## CdMgS4Zn2 (space group #8)
r2SCAN meta-GGA results
smallest first-neighbour distance of cadmium: 2.518 Å
longest Cd–X distance (X = first-shell neighbor): 2.534 Å

## Cd2CuInSe4 (space group #8)
r2SCAN meta-GGA results
smallest first-neighbour distance of cadmium: 2.595 Å
longest Cd–X distance (X = first-shell neighbor): 2.691 Å